1. Ag3 S4 V1 [P4̄3m, #215]: G0W0 from r2SCAN G_0W_0 lifetime τe at E − E_CBM = 15 eV 0.58 fs
2. Ag3 Na1 Se6 Ti2 [P31m, #157]: G0W0 from r2SCAN G_0W_0 lifetime τe at E − E_CBM = 15 eV 0.47 fs